{"formula": "elementary step TiCl4(ads) + SiH3(ads) → TiCl3(ads) + SiH3Cl(ads) on Si/Ti-terminated C54 TiSi2(131) (a < b < c axis setting)", "xc": "harmonic transition-state theory on RPBE//rev-vdW-DF2", "remark": "the saddle has no imaginary mode on a rigid slab; the barrier may be too low, as DFT didn't follow the whole path", "log10 of the forward rate constant in s⁻¹ (200 °C, per site at unit coverages)": 0.2, "log10 of the forward rate constant in s⁻¹ (300 °C, per site at unit coverages)": 2.5, "log10 of the forward rate constant in s⁻¹ (400 °C, per site at unit coverages)": 4.0, "log10 of the backward rate constant in s⁻¹ (300 °C, per site at unit coverages)": -0.7}
{"formula": "CCHC* dissociation into CHC* and C* on Rh(111) with 6.0 preadsorbed N atoms per nm²", "case": "surface cell area 1.01 nm²", "xc": "harmonic transition-state theory on r2SCAN+rVV10//rev-vdW-DF2", "remark": "the same calculation in rev-vdW-DF2 missed its lab check on clean surfaces' barriers; the layer has a lower arrangement that the search missed; the slab's lower magnetic state isn't used", "log10 of the forward rate constant in s⁻¹ (200 °C)": -2.7, "log10 of the forward rate constant in s⁻¹ (300 °C)": 0.2, "log10 of the forward rate constant in s⁻¹ (400 °C)": 2.2, "log10 of the backward rate constant in s⁻¹ (300 °C, per site at unit coverages)": 4.7}
{"formula": "reaction AlH2(Cp)* → AlH(Cp)* + H* on Al-terminated Ni2Al3(10-11)", "xc": "harmonic transition-state theory on r2SCAN+rVV10//rev-vdW-DF2", "remark": "the same calculation in rev-vdW-DF2 missed its lab check on barriers; an adsorbate's ring lies on the surface, and has nearly left its metal", "log10 of the forward rate constant in s⁻¹ (200 °C)": 7.3, "log10 of the forward rate constant in s⁻¹ (300 °C)": 8.8, "log10 of the forward rate constant in s⁻¹ (400 °C)": 9.9}
{"formula": "reaction Ni(iPr-dad)2* → Ni(iPr-dad)* + iPr-dad* on Al-terminated NiAl(100)", "case": "iPr-dad: 1,4-diisopropyl-1,4-diazabutadiene", "xc": "harmonic transition-state theory on rev-vdW-DF2", "remark": "this method missed its lab check on barriers; the path may rise further; only an estimate, as no saddle converged", "log10 of the forward rate constant in s⁻¹ (200 °C)": 11.7, "log10 of the forward rate constant in s⁻¹ (300 °C)": 11.9, "log10 of the forward rate constant in s⁻¹ (400 °C)": 12.0, "log10 of the backward rate constant in s⁻¹ (300 °C, per site at unit coverages)": -29.5, "log10 of the reaction probability per collision from the gas (300 °C)": 0.0}
{"formula": "reaction Mo(N(CH3)2)4* → Mo(CH3NCH2)(N(CH3)2)3* + H* on Mo(321) precovered with 6.6 CO per nm²", "case": "surface cell area 1.67 nm²", "xc": "harmonic transition-state theory on rev-vdW-DF2", "remark": "this method missed its lab check on clean surfaces' barriers; the layer rearranges into a higher form than its reference, and a lower one may exist; may be too fast, as any rise to the separated fragments isn't counted", "log10 of the forward rate constant in s⁻¹ (200 °C)": 9.0, "log10 of the forward rate constant in s⁻¹ (300 °C)": 9.7, "log10 of the forward rate constant in s⁻¹ (400 °C)": 10.2}
{"formula": "reaction Ru(CH3)Cp(CO)2* + O* → Ru(CH3)Cp(CO)* + CO2* on Ru(0001) precovered with 10.1 O per nm²", "case": "surface cell area 1.59 nm²", "xc": "harmonic transition-state theory on optB88-vdW//rev-vdW-DF2", "remark": "the same calculation in rev-vdW-DF2 missed its lab check on clean surfaces' barriers; the barrier may be too high, as the path starts above the reactants' lowest state; the barrier may be too low, as DFT didn't follow the whole path; DFT didn't follow the whole path; may be too fast, as any rise to the separated fragments isn't counted", "log10 of the forward rate constant in s⁻¹ (200 °C, per site at unit coverages)": -1.7, "log10 of the forward rate constant in s⁻¹ (300 °C, per site at unit coverages)": 1.1, "log10 of the forward rate constant in s⁻¹ (400 °C, per site at unit coverages)": 3.1}
{"formula": "reaction SiHCl3* → SiHCl2* + Cl* on Si-terminated PtSi(011) (axes b < a < c) precovered with 3.8 PF3 per nm²", "case": "surface cell area 1.58 nm²", "xc": "harmonic transition-state theory on rev-vdW-DF2", "remark": "this method missed its lab check on clean surfaces' barriers; the layer has a lower arrangement that the search missed; the barrier may be too high, as the path starts above the reactants' lowest state; the layer rearranges into a higher form than its reference, and a lower one may exist; the saddle is mainly another motion than the bond's breaking; may be too fast, as any rise to the separated fragments isn't counted", "log10 of the forward rate constant in s⁻¹ (200 °C)": 3.5, "log10 of the forward rate constant in s⁻¹ (300 °C)": 5.0, "log10 of the forward rate constant in s⁻¹ (400 °C)": 6.1, "log10 of the reaction probability per collision from the gas (300 °C, if the layer doesn't block it)": -7.5}
{"formula": "SiH3CH3(a) → CH3(a) + SiH3(a) on Si-terminated CoSi2(111) with 6.3 adsorbed CH2CHCH2 per nm²", "case": "surface cell area 1.12 nm²", "xc": "harmonic transition-state theory on RPBE//rev-vdW-DF2", "remark": "the surface itself rearranges; the barrier may be too high, as the path starts above the reactants' lowest state; a structure isn't fully relaxed; the layer rearranges into a higher form than its reference, and a lower one may exist; the search may have missed a lower arrangement of the layer; the barrier may be too low, as DFT didn't follow the whole path; the reactant is unbound in this method, so this means little", "log10 of the forward rate constant in s⁻¹ (200 °C)": -31.4, "log10 of the forward rate constant in s⁻¹ (300 °C)": -23.9, "log10 of the forward rate constant in s⁻¹ (400 °C)": -18.7}
{"formula": "elementary step CH3CH2OH* → CH3CHOH* + H* on Ir(111) precovered with 1.9 cyclopentadienyl groups per nm²", "case": "surface cell area 1.61 nm²", "xc": "harmonic transition-state theory on optB88-vdW//rev-vdW-DF2", "remark": "the same calculation in rev-vdW-DF2 missed its lab check on clean surfaces' barriers; the layer has a lower arrangement that the search missed", "log10 of the forward rate constant in s⁻¹ (200 °C)": 5.8, "log10 of the forward rate constant in s⁻¹ (300 °C)": 7.0, "log10 of the forward rate constant in s⁻¹ (400 °C)": 7.9, "log10 of the backward rate constant in s⁻¹ (300 °C, per site at unit coverages)": 5.5}
{"formula": "the reaction Al(CH3CH(CH2)CH3)2* + CuCl* → Al(CH3CH(CH2)CH3)2Cl* + Cu* on Al/Cu-terminated θ-CuAl2(101)", "xc": "harmonic transition-state theory on r2SCAN+rVV10//rev-vdW-DF2", "remark": "the same calculation in rev-vdW-DF2 missed its lab check on barriers; the saddle is only one stage's, and another may be higher; DFT didn't follow the whole path", "log10 of the forward rate constant in s⁻¹ (200 °C, per site at unit coverages)": 10.9, "log10 of the forward rate constant in s⁻¹ (300 °C, per site at unit coverages)": 11.1, "log10 of the forward rate constant in s⁻¹ (400 °C, per site at unit coverages)": 11.1, "log10 of the backward rate constant in s⁻¹ (300 °C, per site at unit coverages)": 10.0}
{"formula": "bromine loss from adsorbed SiBrCl (SiBrCl* → SiCl* + Br*) on the Mo/Si-terminated (110) slab of tetragonal MoSi2", "xc": "harmonic transition-state theory on r2SCAN+rVV10//rev-vdW-DF2", "remark": "the same calculation in rev-vdW-DF2 missed its lab check on barriers", "log10 of the forward rate constant in s⁻¹ (200 °C)": 11.5, "log10 of the forward rate constant in s⁻¹ (300 °C)": 11.6, "log10 of the forward rate constant in s⁻¹ (400 °C)": 11.8, "log10 of the backward rate constant in s⁻¹ (300 °C, per site at unit coverages)": 8.5}
{"formula": "Ni(tmeda)Cl2(ads) + B(ads) → Ni(tmeda)Cl(ads) + BCl(ads) on Ni(111)", "case": "tmeda: tetramethylethylenediamine", "xc": "harmonic transition-state theory on RPBE//rev-vdW-DF2", "remark": "the path may rise further; only an estimate, as no saddle converged", "log10 of the forward rate constant in s⁻¹ (200 °C, per site at unit coverages)": 7.0, "log10 of the forward rate constant in s⁻¹ (300 °C, per site at unit coverages)": 7.8, "log10 of the forward rate constant in s⁻¹ (400 °C, per site at unit coverages)": 8.4, "log10 of the backward rate constant in s⁻¹ (300 °C, per site at unit coverages)": -8.1}
{"formula": "the reaction Ni(iPr-amd)2* → Ni(iPr-amd)* + iPr-amd* on Ni/Si-terminated NiSi(111) precovered with 2.6 Si per nm²", "case": "1.54 nm² cell, iPr-amd: N,N'-diisopropylacetamidinate", "xc": "harmonic transition-state theory on optB88-vdW//rev-vdW-DF2", "remark": "the same calculation in rev-vdW-DF2 missed its lab check on clean surfaces' barriers; the surface itself rearranges; the layer rearranges into a higher form than its reference, and a lower one may exist; the path may rise further; only an estimate, as no saddle converged; may be too fast, as any rise to the separated fragments isn't counted", "log10 of the forward rate constant in s⁻¹ (200 °C)": -2.7, "log10 of the forward rate constant in s⁻¹ (300 °C)": 0.1, "log10 of the forward rate constant in s⁻¹ (400 °C)": 2.1}
{"formula": "reaction Zr(C2H5)Br3* → Zr(C2H4)Br3* + H* on Al-terminated D023-ZrAl3(110)", "xc": "harmonic transition-state theory on rev-vdW-DF2", "remark": "this method missed its lab check on barriers; the barrier may be too low, as DFT didn't follow the whole path", "log10 of the forward rate constant in s⁻¹ (200 °C)": 6.5, "log10 of the forward rate constant in s⁻¹ (300 °C)": 7.7, "log10 of the forward rate constant in s⁻¹ (400 °C)": 8.5, "log10 of the backward rate constant in s⁻¹ (300 °C, per site at unit coverages)": 6.6}
{"formula": "reaction SiH2Cl2* → SiHCl2* + H* on Ru/Si-terminated CsCl-type RuSi(110) precovered with 14.4 Si per nm²", "case": "surface cell area 0.97 nm²", "xc": "harmonic transition-state theory on rev-vdW-DF2", "remark": "this method missed its lab check on clean surfaces' barriers", "log10 of the forward rate constant in s⁻¹ (200 °C)": 5.1, "log10 of the forward rate constant in s⁻¹ (300 °C)": 6.3, "log10 of the forward rate constant in s⁻¹ (400 °C)": 7.2, "log10 of the reaction probability per collision from the gas (300 °C)": -6.4}
{"formula": "CCOH* → CCO* + H* on Al/Cu-terminated η2-CuAl(001) (axes b < c < a)", "xc": "harmonic transition-state theory on RPBE//rev-vdW-DF2", "log10 of the forward rate constant in s⁻¹ (200 °C)": 6.6, "log10 of the forward rate constant in s⁻¹ (300 °C)": 7.7, "log10 of the forward rate constant in s⁻¹ (400 °C)": 8.5, "log10 of the backward rate constant in s⁻¹ (300 °C, per site at unit coverages)": -1.2}
{"formula": "RhCl(CO)2* ⟶ RhCl(CO)* + CO* on Al/Rh-terminated RhAl(110) with an H areal density of 11.9 atoms per nm²", "case": "surface cell area 1.01 nm²", "xc": "harmonic transition-state theory on RPBE//rev-vdW-DF2", "remark": "the saddle has no imaginary mode on a rigid slab; may be too fast, as any rise to the separated fragments isn't counted", "log10 of the forward rate constant in s⁻¹ (200 °C)": 3.7, "log10 of the forward rate constant in s⁻¹ (300 °C)": 5.4, "log10 of the forward rate constant in s⁻¹ (400 °C)": 6.5, "log10 of the reaction probability per collision from the gas (300 °C, if the layer doesn't block it)": 0.0}
{"formula": "Al–F bond cleavage in Al(CH3CH(CH2)CH3)F2* yielding Al(CH3CH(CH2)CH3)F* and F* on the Al/Ru termination of RuAl(110)", "xc": "harmonic transition-state theory on r2SCAN+rVV10//rev-vdW-DF2", "remark": "the same calculation in rev-vdW-DF2 missed its lab check on barriers; the slab's lower magnetic state isn't used", "log10 of the forward rate constant in s⁻¹ (200 °C)": 7.0, "log10 of the forward rate constant in s⁻¹ (300 °C)": 8.1, "log10 of the forward rate constant in s⁻¹ (400 °C)": 8.9, "log10 of the reaction probability per collision from the gas (300 °C)": 0.0}
{"formula": "loss of one H atom from adsorbed MoO(OH)Br2 to the surface, forming MoO2Br2* and H*, on Si-terminated Mo5Si3(110)", "xc": "harmonic transition-state theory on r2SCAN+rVV10//rev-vdW-DF2", "remark": "the same calculation in rev-vdW-DF2 missed its lab check on barriers; the barrier may be too low, as DFT didn't follow the whole path", "log10 of the forward rate constant in s⁻¹ (200 °C)": -0.7, "log10 of the forward rate constant in s⁻¹ (300 °C)": 1.7, "log10 of the forward rate constant in s⁻¹ (400 °C)": 3.4, "log10 of the backward rate constant in s⁻¹ (300 °C, per site at unit coverages)": 2.5}
{"formula": "the reaction HfHCpCl* → HfHCl* + (Cp)* on Hf/N-terminated HfN(100)", "xc": "harmonic transition-state theory on RPBE//rev-vdW-DF2", "remark": "close to its periodic image, so may depend on the cell's size; a much lower path may exist; DFT didn't follow the whole path", "log10 of the forward rate constant in s⁻¹ (200 °C)": -4.7, "log10 of the forward rate constant in s⁻¹ (300 °C)": -1.6, "log10 of the forward rate constant in s⁻¹ (400 °C)": 0.6, "log10 of the backward rate constant in s⁻¹ (300 °C, per site at unit coverages)": 6.7}
{"formula": "Si2Cl6* → 2 SiCl3* at the Si-terminated Mo3Si(110) surface covered beforehand by 3.0 CO per square nanometre", "case": "surface cell area 1.35 nm²", "xc": "harmonic transition-state theory on RPBE//rev-vdW-DF2", "remark": "DFT didn't follow the whole path; may be too fast, as any rise to the separated fragments isn't counted; the reactant is unbound in this method, so this means little", "log10 of the forward rate constant in s⁻¹ (200 °C)": -3.3, "log10 of the forward rate constant in s⁻¹ (300 °C)": -0.6, "log10 of the forward rate constant in s⁻¹ (400 °C)": 1.4}
{"formula": "Si2Cl6* dissociation to SiCl2SiCl3* and Cl* on the Co/Si-terminated CoSi(100) surface at a preadsorbed PF3 coverage of 3.4 nm⁻²", "case": "surface cell area 1.17 nm²", "xc": "harmonic transition-state theory on optB88-vdW//rev-vdW-DF2", "remark": "the same calculation in rev-vdW-DF2 missed its lab check on clean surfaces' barriers; may be too fast, as any rise to the separated fragments isn't counted", "log10 of the forward rate constant in s⁻¹ (200 °C)": 11.2, "log10 of the forward rate constant in s⁻¹ (300 °C)": 11.4, "log10 of the forward rate constant in s⁻¹ (400 °C)": 11.6, "log10 of the reaction probability per collision from the gas (300 °C, if the layer doesn't block it)": 0.0}
{"formula": "reaction Ti(CH3)Cl3* → Ti(CH3)Cl2* + Cl* on Al-terminated γ-TiAl(110) precovered with 8.8 H per nm²", "case": "surface cell area 1.37 nm²", "xc": "harmonic transition-state theory on optB88-vdW//rev-vdW-DF2", "remark": "the same calculation in rev-vdW-DF2 missed its lab check on clean surfaces' barriers; may be too fast, as any rise to the separated fragments isn't counted", "log10 of the forward rate constant in s⁻¹ (200 °C)": 8.3, "log10 of the forward rate constant in s⁻¹ (300 °C)": 9.2, "log10 of the forward rate constant in s⁻¹ (400 °C)": 9.8, "log10 of the reaction probability per collision from the gas (300 °C, if the layer doesn't block it)": 0.0}